compound & space group & method & result \\
\hline
La-Rh-Ga compound La$_4$Rh$_3$Ga$_{16}$ & #123 & r2SCAN & 4s orbital population per Ga atom (occupied states) 1.1; occupied Ga 4s band centre relative to E$_F$ -6.18 eV; 4p orbital population per Ga atom (occupied states) 1.9; occupied Ga 4p band centre relative to E$_F$ -3.13 eV \\
ZnSbF$_5$ & #14 & r2SCAN & 3d orbital population per Zn atom (occupied states) 10; occupied Zn 3d band center relative to the valence band maximum -4.04 eV; 5s orbital population per Sb atom (occupied states) 1.7; occupied Sb 5s band center relative to the valence band maximum -5.12 eV; 5p orbital population per Sb atom (occupied states) 1.1; occupied Sb 5p band center relative to the valence band maximum -4.26 eV \\
BaLa$_2$Ge$_2$S$_8$ & #9 & r2SCAN+rVV10 & 5p orbital population per Ba atom (occupied states) 6.0; occupied Ba 5p band center relative to the valence band maximum -11.75 eV; 5d orbital population per La atom (occupied states) 1.6; 4f orbital population per La atom (occupied states) 0.2; occupied La 4f band center relative to the valence band maximum -1.30 eV; 4s orbital population per Ge atom (occupied states) 1.2 \\
lithium europium yttrium fluoride (Li$_2$EuYF$_8$) & #82 & r2SCAN & 2p orbital population per F atom (occupied states) 5.6; occupied F 2p band center relative to the valence band maximum -2.56 eV \\
RaEuHfSnO$_6$ & #216 & r2SCAN & 5s orbital population per Sn atom (occupied states) 0.6; occupied Sn 5s band center relative to the valence band maximum -9.77 eV; 5p orbital population per Sn atom (occupied states) 0.9; occupied Sn 5p band center relative to the valence band maximum -7.22 eV; 2p orbital population per O atom (occupied states) 5.0; occupied O 2p band center relative to the valence band maximum -5.21 eV \\
strontium calcium copper arsenide (SrCaCuAs$_2$) & #36 & r2SCAN & 3d orbital population per Cu atom (occupied states) 9.7; occupied Cu 3d band centre relative to E$_F$ -2.57 eV; 4s orbital population per As atom (occupied states) 1.8; occupied As 4s band centre relative to E$_F$ -10.06 eV; 4p orbital population per As atom (occupied states) 4.6; occupied As 4p band centre relative to E$_F$ -1.81 eV \\
TiCoRuGa & F-43m & r2SCAN & 3d orbital population per Ti atom (occupied states) 2.8; occupied Ti 3d band centre relative to E$_F$ -2.76 eV; 3d orbital population per Co atom (occupied states) 7.9; occupied Co 3d band centre relative to E$_F$ -2.12 eV; 4d orbital population per Ru atom (occupied states) 7.5; occupied Ru 4d band centre relative to E$_F$ -2.94 eV \\
strontium nickel copper antimonide (Sr$_2$NiCu$_3$Sb$_4$) & #115 & r2SCAN & 3d orbital population per Ni atom (occupied states) 9.0; occupied Ni 3d band centre relative to E$_F$ -1.44 eV; 3d orbital population per Cu atom (occupied states) 9.8; occupied Cu 3d band centre relative to E$_F$ -3.38 eV; 5s orbital population per Sb atom (occupied states) 1.7; occupied Sb 5s band centre relative to E$_F$ -9.75 eV \\
Rb3CrNp3Se8 & R-3m & r2SCAN+rVV10 & 4p orbital population per Rb atom (occupied states) 6.0; occupied Rb 4p band centre relative to E$_F$ -11.65 eV; 3d orbital population per Cr atom (occupied states) 4.6; occupied Cr 3d band centre relative to E$_F$ -2.48 eV; 6d orbital population per Np atom (occupied states) 2.1; 5f orbital population per Np atom (occupied states) 4.1 \\
Sc2FePdC & P4/mmm & r2SCAN & 3d orbital population per Sc atom (occupied states) 1.8; occupied Sc 3d band centre relative to E$_F$ -2.22 eV; 3d orbital population per Fe atom (occupied states) 6.7; occupied Fe 3d band centre relative to E$_F$ -2.31 eV; 4d orbital population per Pd atom (occupied states) 9.3; occupied Pd 4d band centre relative to E$_F$ -3.12 eV \\
La-Ru-In compound LaRuIn$_4$ & #63 & r2SCAN & 5s orbital population per In atom (occupied states) 1.1; occupied In 5s band centre relative to E$_F$ -5.44 eV; 5p orbital population per In atom (occupied states) 1.9; occupied In 5p band centre relative to E$_F$ -2.79 eV \\
niobium vanadium oxide (NbVO$_4$) & #12 & r2SCAN+U & 4d orbital population per Nb atom (occupied states) 2.5; occupied Nb 4d band center relative to the valence band maximum -5.36 eV; 3d orbital population per V atom (occupied states) 3.1; occupied V 3d band center relative to the valence band maximum -2.35 eV; 2p orbital population per O atom (occupied states) 4.9; occupied O 2p band center relative to the valence band maximum -4.22 eV \\
Ni-Zn-Ga compound Ni$_4$ZnGa$_3$ & #123 & r2SCAN & 3d orbital population per Ni atom (occupied states) 9.0; occupied Ni 3d band centre relative to E$_F$ -2.11 eV; 3d orbital population per Zn atom (occupied states) 9.9; occupied Zn 3d band centre relative to E$_F$ -7.68 eV; 4s orbital population per Ga atom (occupied states) 1.1; occupied Ga 4s band centre relative to E$_F$ -7.81 eV \\
barium silver tungsten oxide (BaAgW$_2$O$_8$) & #2 & r2SCAN & 4d orbital population per Ag atom (occupied states) 9.4; occupied Ag 4d band center relative to the valence band maximum -3.32 eV; 5p orbital population per Ba atom (occupied states) 5.9; occupied Ba 5p band center relative to the valence band maximum -11.18 eV; 5d orbital population per W atom (occupied states) 3.1; occupied W 5d band center relative to the valence band maximum -4.80 eV \\
CrGeON & P4/mmm & r2SCAN & 3d orbital population per Cr atom (occupied states) 4.4; occupied Cr 3d band centre relative to E$_F$ -2.80 eV; 4s orbital population per Ge atom (occupied states) 1.4; occupied Ge 4s band centre relative to E$_F$ -6.85 eV; 4p orbital population per Ge atom (occupied states) 1.2; occupied Ge 4p band centre relative to E$_F$ -6.26 eV \\
La3NpP2N8 & P-3m1 & r2SCAN & 5f orbital population per Np atom (occupied states) 3.8; occupied Np 5f band center relative to the valence band maximum -2.08 eV; 3p orbital population per P atom (occupied states) 1.1; occupied P 3p band center relative to the valence band maximum -5.75 eV; 2p orbital population per N atom (occupied states) 4.0; occupied N 2p band center relative to the valence band maximum -3.49 eV \\
GdOAt & P4/nmm & r2SCAN+rVV10 & 6p orbital population per At atom (occupied states) 5.3; occupied At 6p band center relative to the valence band maximum -1.65 eV \\
strontium platinum bismuth antimonide (Sr$_2$Pt$_4$Bi$_3$Sb) & #115 & r2SCAN+rVV10 & 5d orbital population per Pt atom (occupied states) 9.2; occupied Pt 5d band centre relative to E$_F$ -3.29 eV; 6s orbital population per Bi atom (occupied states) 1.8; occupied Bi 6s band centre relative to E$_F$ -11.48 eV; 6p orbital population per Bi atom (occupied states) 3.5; occupied Bi 6p band centre relative to E$_F$ -3.70 eV \\
barium iridium silver nitride (Ba$_2$IrAgN) & #123 & r2SCAN+rVV10 & 2p orbital population per N atom (occupied states) 4.2; occupied N 2p band centre relative to E$_F$ -4.75 eV \\
Ba-Au-Ga-Al compound Ba$_2$AuGa$_4$Al$_3$ & #115 & r2SCAN & 4p orbital population per Ga atom (occupied states) 2.4; occupied Ga 4p band centre relative to E$_F$ -2.76 eV; 3p orbital population per Al atom (occupied states) 2.2; occupied Al 3p band centre relative to E$_F$ -3.18 eV \\
Y2ScPt4Ga3 & P-4m2 & r2SCAN & 4s orbital population per Ga atom (occupied states) 1.2; occupied Ga 4s band centre relative to E$_F$ -7.19 eV; 4p orbital population per Ga atom (occupied states) 2.4; occupied Ga 4p band centre relative to E$_F$ -3.42 eV \\
Sc$_8$C$_3$OS$_4$ & #166 & r2SCAN & 3d orbital population per Sc atom (occupied states) 1.7; occupied Sc 3d band centre relative to E$_F$ -3.44 eV; 2p orbital population per C atom (occupied states) 3.5; occupied C 2p band centre relative to E$_F$ -2.56 eV; 2p orbital population per O atom (occupied states) 5.0; occupied O 2p band centre relative to E$_F$ -6.00 eV \\
Pd3Au2Bi2 & C2/m & r2SCAN & 4d orbital population per Pd atom (occupied states) 9.4; occupied Pd 4d band centre relative to E$_F$ -2.80 eV; 5d orbital population per Au atom (occupied states) 9.7; occupied Au 5d band centre relative to E$_F$ -4.24 eV; 6s orbital population per Bi atom (occupied states) 1.8; occupied Bi 6s band centre relative to E$_F$ -11.02 eV \\
gadolinium tungsten oxide (Gd$_2$W$_3$O$_{12}$) & #60 & r2SCAN & 2p orbital population per O atom (occupied states) 4.8; occupied O 2p band center relative to the valence band maximum -1.62 eV \\